| formula | symmetry | system | theory | remark | result |
|---|---|---|---|---|---|
| WNbMo2 | P2/m | - | PET-OMAD-S (machine-learned potential) | - | lowest Γ-point phonon frequency excluding acoustic modes (imaginary reported as negative) 151.7 cm-1 |
| CdO3Zr | No. 161 | biaxially strained by +1% in the (10-10) plane | DFT-PBEsol | - | harmonic average of the effective mass of holes over crystal directions 2.236 m₀; strain energy 1.826 meV per atom; mean in-plane stress σ∥ (positive = tensile) 2.401 GPa |
| demicheleite-(Cl) (BiClS) | No. 62 | biaxially strained by +1% in the (001) plane | DFT-r2SCAN | - | harmonic average of the effective mass of holes over crystal directions 0.828 m₀ |
| Mg2PCl | P3m1 | - | DFT-HSE06 | - | calculated min. direct gap 2.576 eV |
| SnGeO2Se2 | Cmmm | - | SevenNet-0 (machine-learned potential) | doubtful: it relaxed to a cell whose proportions differ from the given one's by over 8% | E_form -0.65 eV atom⁻¹ |
| O6PbSr2Zr | No. 123 | - | HSE06@PBE | - | calculated band gap 3.51 eV |
| Au2GeInNi2Pd2 | No. 156 | pressurized to 1.5 GPa | LAK | doubtful | average DOS within approximately ±0.4 eV of the Fermi level 0.681 states/eV per atom |
| ordered Hf0.5Zr0.5O2 | No. 7 | pressurized to 1.5 GPa | DFT-PBE | - | electron effective mass 1.55 m₀ |
| FH3Na4 | No. 221 | - | DFT-PBEsol | - | harmonic average of the effective mass of holes over crystal directions 1.402 m₀ |
| InGaN2 | R-3m | at 16 GPa | PBE+D4 | - | lowest Γ-point phonon frequency excluding acoustic modes (imaginary reported as negative) 153.8 cm-1 |
| W3MoS8 | Imm2 | +1.5% biaxial strain in the (010) plane | PET-OMAD-S+D3(BJ) (machine-learned potential) | - | cell volume per atom 16.9 Å^3/atom |
| InO4ScZn | No. 160 | biaxially strained by +1% in the (0001) plane | DFT-PBEsol | - | length of lattice vector a 3.435 angstrom; c 26.20 angstrom; theoretical density 5.382 g cm⁻³; nearest-neighbor distance averaged over all atoms 2.037 angstrom; min. In–1NN distance 2.215 angstrom; longest In–neighbour distance in the first coordination sphere 2.246 angstrom |
| Co3RhAl4 | Im-3m | - | DFT-PBE | - | bulk modulus 183 GPa |
| AsEuFe2P | No. 107 | uniaxial strain ∥ [100]: -2.4% | DFT-PBE | - | cell volume per atom 16.1 Å^3/atom |
| ordered Ge0.5Si0.5O2 | No. 1 | P1 ordering, 25% unlike pairs | vdW-DF-C09 | doubtful: the cells may differ in a second way, such as a distortion that only some of them made, so their differences needn't come from the stated change | calculated band gap 3.87 eV |
| LiO2W | No. 166 | - | SCAN | doubtful | ⟨vF⟩ 8.614 10⁵ m/s |